First-principles data

HSE06 hybrid DFT run on rhombohedral bismuth telluride, Si interstitial (Si(i)), with the pure elements as reservoirs (remark: a lower state may be missing; not checked against measurements) finished: formation energy with Fermi level in mid gap = 1.26 eV, most stable charge with Fermi level in mid gap = 2 e, formation energy with Fermi level at valence band top (charge +4) = -0.28 eV, formation energy with Fermi level at valence band top (charge +2) = 0.40 eV
r²SCAN with HSE06 band edges run on zircon (ZrSiO4), Cl interstitial (Cl(i)), with the pure elements as reservoirs (remark: a lower state may be missing; not checked against measurements) finished: formation energy with Fermi level in mid gap = 5.34 eV, most stable charge with Fermi level in mid gap = -1 e